{"formula": "B1-phase ZnO with Na occupying 16.7% and Ga occupying 16.7% of cation sites", "case": "stress-free, one quasi-random Zn32Na8Ga8O48 cell", "xc": "LDA", "remark": "not checked against measurements", "cell parameter a [Å]": 4.235}
{"formula": "reaction Hf(CH3O)(MeCp)(CH3)* → Hf(MeCp)(CH3)* + CH3O* on Si-terminated HfSi(210) (axes b < c < a)", "xc": "rev-vdW-DF2", "remark": "this method missed its lab check", "forward activation barrier from the adsorbed reactant [eV]": 1.28}
{"formula": "SiHCl3(ads) → SiHCl2(ads) + Cl(ads) on Mo3Si(110) (Si termination, I precoverage 5.9 nm⁻²)", "case": "1.35 nm² cell", "xc": "RPBE//rev-vdW-DF2", "remark": "not checked against measurements; an adsorbed state may be short-lived", "reaction energy relative to isolated adsorbed species, without coadsorbate interactions [eV]": 3.01}
{"formula": "atomic H on H-precovered Ru(10-15) (8.9 H/nm²)", "case": "1.69 nm² cell", "xc": "rev-vdW-DF2", "Bader net charge Q_ads [e]": -0.23, "adsorption-induced work function change [eV]": -0.01, "highest harmonic wavenumber of the adsorbate [cm^-1]": 1102}
{"formula": "Mn at the Ir(111)/TaN(0001) coincidence interface with N-terminated WC-type TaN", "case": "one solute atom per 1.02 nm², matched at 16:13 surface cells, rotated by 13.9°, TaN strained by 2.7% and 2.7%", "xc": "r²SCAN", "remark": "this method missed its lab check; an idealized interface, with no sites tried inside the TaN; the fracture surfaces are metastable", "free-surface minus interface segregation energy per solute atom (Rice-Wang, negative = embrittling), with the solute on the Ir fracture surface [eV]": -0.80, "ΔW_sep (solute on the Ir fracture surface) [J/m^2]": -0.13}
{"formula": "phosphosilicate glass with one P to eight Si (modelled as Si32P4O74)", "case": "reaction P=O + H2 → P(H)-OH of one molecule with one P=O bond, at one 1.45 Å bond picked as typical, with the attacked P bonded to O at 1.45, O at 1.57, O at 1.58 and O at 1.58 Å, and the double bond's O to 1 P, at the transition state", "xc": "r2SCAN+rVV10", "remark": "the glass is a bond-switching model", "QTAIM charge of the attacked P center [e]": 3.66, "partial charge on the double bond's oxygen from Bader analysis [e]": -1.38, "Bader charge q of the attacking H from the incoming molecule [e]": -0.43, "Bader charge on the transferred H atom [e]": 0.44}
{"formula": "gallium phosphide (GaP)", "case": "nearest-neighbor V_P–Mg_Ga pair, charge -1, spin 1/2, about Cs symmetry, nucleus: P with 4 Ga at 2.36 to 2.41 Å, 2.41 Å from the atom with the most spin", "xc": "HSE06", "remark": "the isotropic part lacks core polarization", "smallest-magnitude principal value of the ³¹P hyperfine tensor [MHz]": 50.7, "³¹P A-tensor principal component of second-largest magnitude [MHz]": 52.8, "strongest principal phosphorus-31 hyperfine coupling [MHz]": 74.0}
{"formula": "Ni in place of one Mo atom in the top plane of the Mo(100) surface", "xc": "BEEF-vdW on rescaled rev-vdW-DF2 geometries", "remark": "the same calculation in rev-vdW-DF2 missed its lab check on pure metals", "substitutional incorporation energy of Ni from its ferromagnetic elemental solid, with the displaced Mo placed in solid Mo [eV]": -0.78}
{"formula": "parallel-plate capacitor of wurtzite-type ZnO(0001) with both Mo(110) plates grounded", "case": "8 cation planes thick, bcc Mo strained to fit the film, single domain", "xc": "r2SCAN+rVV10", "remark": "not checked against measurements", "mean out-of-plane polar shift between the cation and anion sublattices in the bulk [Å]": 0.63}
{"formula": "clean InAs(110)", "case": "neutral O atom on As's site, 1.57 nm² cell", "xc": "rev-vdW-DF2//r2SCAN+rVV10", "remark": "r2SCAN+rVV10 missed its lab check", "segregation energy, 6th atomic layer → first (top) atomic layer (negative = favourable) [eV]": -0.48, "segregation energy from the sixth atomic layer to the second atomic layer, negative if favourable [eV]": -0.18, "E_seg(6→3), negative = favourable [eV]": 0.08, "energy of the atom in the fourth layer relative to the sixth layer [eV]": -0.04}
{"formula": "zinc oxide (ZnO)", "case": "Ir_Zn defect", "xc": "HSE06", "Ir displacement from the ideal lattice site, charge state +1 [Å]": 0.35}
{"formula": "rutile tin dioxide", "case": "nearest-neighbor In_Sn–In_Sn pair, charge +1, spin 3/2, about C1 symmetry, nucleus: Sn with 6 O at 2.00 to 2.13 Å, 2.13 Å from the atom with the most spin", "xc": "PBEsol on HSE06 geometries", "remark": "a lower, rearranged state exists; a state with opposed spins is lower; the ground state is unsure; not a gapped ground state in this method", "atomic spin population (Voronoi partitioning) [electrons]": -0.007}